First-principles data

compound & symmetry & theory & computed VBM–CBM gap [eV] \\
\hline
Sc4Ge4NO2F27 & Pm & HSE06 & 2.33 \\
Co$_2$AgO$_4$ & C2/m & r2SCAN+U & 0.00 \\